## Co2Sc2Si (Immm)
r2SCAN meta-GGA results
n(Sc 3d) per atom summed over filled states: 1.9
band center ε_3d − EF of occupied Sc states: -1.97 eV
n(Co 3d) per atom summed over filled states: 7.9
band center ε_3d − EF of occupied Co states: -2.04 eV
n(Si 3p) per atom summed over filled states: 3.3
band center ε_3p − EF of occupied Si states: -3.41 eV

## PuMgK2Cl6 (P21/c)
r2SCAN+U results
n(K 3p) per atom summed over filled states: 5.9
occupied K 3p band centre relative to the VBM: -15.88 eV
n(Pu 6d) per atom summed over filled states: 0.9
occupied Pu 6d band centre relative to the VBM: -6.10 eV
n(Pu 5f) per atom summed over filled states: 6.0
occupied Pu 5f band centre relative to the VBM: -0.37 eV

## FeCoNiF6 (P42nm)
r2SCAN+U results
n(F 2p) per atom summed over filled states: 5.7
occupied F 2p band centre relative to the VBM: -5.48 eV

## Hf2TeS6 (C2/m)
r2SCAN+rVV10 results
n(Hf 5d) per atom summed over filled states: 2.6
n(Te 5s) per atom summed over filled states: 2.0
occupied Te 5s band centre relative to the VBM: -11.11 eV
n(Te 5p) per atom summed over filled states: 2.9
n(S 3p) per atom summed over filled states: 4.6
occupied S 3p band centre relative to the VBM: -2.55 eV

## AuIn6Bi2 (P2/m)
r2SCAN+rVV10 results
n(Bi 6s) per atom summed over filled states: 1.7
band center ε_6s − EF of occupied Bi states: -10.85 eV
n(Bi 6p) per atom summed over filled states: 3.1
band center ε_6p − EF of occupied Bi states: -2.71 eV

## BaK4F6 (R-3c)
r2SCAN meta-GGA results
n(K 3p) per atom summed over filled states: 6.0
occupied K 3p band centre relative to the VBM: -10.39 eV
n(Ba 5p) per atom summed over filled states: 5.9
occupied Ba 5p band centre relative to the VBM: -8.59 eV
n(F 2p) per atom summed over filled states: 5.8
occupied F 2p band centre relative to the VBM: -0.72 eV

## TiTeSe (C2/m)
r2SCAN+rVV10 results
n(Ti 3d) per atom summed over filled states: 2.7
band center ε_3d − EF of occupied Ti states: -2.70 eV
n(Te 5s) per atom summed over filled states: 1.8
band center ε_5s − EF of occupied Te states: -11.09 eV
n(Te 5p) per atom summed over filled states: 4.3
band center ε_5p − EF of occupied Te states: -2.61 eV

## Zr4AsN3 (P63/mmc)
r2SCAN meta-GGA results
n(Zr 4d) per atom summed over filled states: 2.6
band center ε_4d − EF of occupied Zr states: -3.66 eV
n(As 4s) per atom summed over filled states: 1.5
band center ε_4s − EF of occupied As states: -11.42 eV
n(As 4p) per atom summed over filled states: 3.7
band center ε_4p − EF of occupied As states: -3.36 eV

## AuLaSi2 (Cmcm)
r2SCAN meta-GGA results
n(Si 3p) per atom summed over filled states: 2.9
band center ε_3p − EF of occupied Si states: -3.85 eV

## Zn2AuPd (P4/mmm)
r2SCAN meta-GGA results
n(Pd 4d) per atom summed over filled states: 9.6
band center ε_4d − EF of occupied Pd states: -3.26 eV
n(Au 5d) per atom summed over filled states: 9.8
band center ε_5d − EF of occupied Au states: -5.12 eV
n(Zn 3d) per atom summed over filled states: 10
band center ε_3d − EF of occupied Zn states: -7.68 eV

## Ni2EuB2C (I4/mmm)
r2SCAN meta-GGA results
n(Eu 5d) per atom summed over filled states: 1.8
band center ε_5d − EF of occupied Eu states: -4.28 eV
n(Eu 4f) per atom summed over filled states: 6.7
band center ε_4f − EF of occupied Eu states: -0.47 eV
n(Ni 3d) per atom summed over filled states: 8.8
band center ε_3d − EF of occupied Ni states: -2.33 eV

## Pt3RhNb4 (C2/m)
r2SCAN meta-GGA results
n(Nb 4d) per atom summed over filled states: 4.2
band center ε_4d − EF of occupied Nb states: -2.51 eV
n(Rh 4d) per atom summed over filled states: 8.2
band center ε_4d − EF of occupied Rh states: -2.97 eV
n(Pt 5d) per atom summed over filled states: 8.8
band center ε_5d − EF of occupied Pt states: -4.17 eV